First-principles data

- Ge4 Hf2 Ti3 (P21/c, #14): EV93 density of states N(E) averaged over approximately EF ± 0.4 eV 0.599 states/eV per atom
- ordered InTe0.5Se0.5 (R-3m, #166): HSEsol density of states N(E) averaged over approximately EF ± 0.4 eV 0.424 states/eV per atom